{"formula": "Tl3AsS3", "sg": "R3m", "case": "biaxial ε∥ = +0.8%, (0001) plane", "xc": "HSE06@PBE", "calculated band gap [eV]": 1.30}
{"formula": "Be3SeTe2", "sg": "Cc", "xc": "vdW-DF3-opt2", "remark": "doubtful: it includes the strain energy of another functional's geometry", "formation energy [eV per atom]": -0.52}
{"formula": "CoPd7Pt", "sg": "Imm2", "case": "antiferromagnetic order between adjacent (110) planes", "xc": "r2SCAN", "net magnetic moment [μB per atom]": 0.00}
{"formula": "La2As4O8BrCl", "sg": "I4/mmm", "xc": "r2SCAN", "mean electron effective mass [electron masses]": 0.24}
{"formula": "tetragonal Bi4Ti3O12", "case": "external pressure of 5 GPa", "xc": "PBEsol", "median energy of the optical transitions [eV]": 5.503}
{"formula": "Pb2Cd2STe3", "sg": "C2/m", "xc": "MACE-MPA-0 (machine-learned potential)", "volume [Å³ per atom]": 30.0}
{"formula": "Nb2GaC MAX phase", "sg": "P6_3/mmc", "case": "uniaxially strained by -0.5% along [0001]", "xc": "PET-OMAD-S (machine-learned potential)", "energy relative to the unstrained cell [meV/atom]": 0.226, "uniaxial stress, positive in tension [GPa]": -0.977}
{"formula": "SiO2", "sg": "Ama2", "case": "external pressure of 16 GPa", "xc": "HSE06", "lattice constant a [Å]": 7.707, "lattice constant b [Å]": 8.180, "lattice constant c [Å]": 4.249, "density [g/cm³]": 2.980, "mean distance to the nearest neighbour [Å]": 1.597, "shortest distance from O to its first shell of neighbours [Å]": 1.595, "measured": "SiO2 (low-tridymite) at ambient pressure: density 2.26 g/cm³ (298 K)"}
{"formula": "AuSi2", "sg": "Pbca", "xc": "TM", "calculated band gap [eV]": 0.00}
{"formula": "BaCa3O4", "sg": "Cmmm", "case": "external pressure of 6 GPa", "xc": "r2SCAN", "calculated band gap [eV]": 3.12}
{"formula": "Ge3SSe3Te2", "sg": "P3m1", "case": "biaxial ε∥ = -2.4%, (0001) plane", "xc": "mBEEF", "density of states within about 0.2 eV of the Fermi level [states/eV per atom]": 0.502}
{"formula": "InMo", "sg": "P4/nmm", "xc": "PBEsol", "remark": "doubtful", "mean Fermi velocity [10⁵ m/s]": 4.876}
{"formula": "MoAu5", "sg": "P2/m", "case": "biaxial ε∥ = -1.6%, (001) plane", "xc": "PBEsol+DMFT", "largest lasting moment of a d shell in the paramagnet [μB]": 2.055, "largest instantaneous moment of a d shell [μB]": 2.669}
{"formula": "La7YO12", "sg": "Pm", "case": "biaxial ε∥ = -1.6%, (001) plane", "xc": "HSE06", "longest distance from La to its first shell of neighbours [Å]": 2.956, "strain normal to the (001) plane [%]": 1.286}
{"formula": "Ca2LaRuO6", "sg": "P-1", "xc": "r2SCAN", "volume [Å³ per atom]": 13.9}
{"formula": "FeHg2Al3Ga3", "sg": "P-62m", "xc": "MACE-MPA-0 (machine-learned potential)", "elastic constant C11 [GPa]": 56.74, "elastic constant C12 [GPa]": 70.23, "elastic constant C13 [GPa]": 39.79, "elastic constant C33 [GPa]": 48.28, "elastic constant C44 [GPa]": -4.67}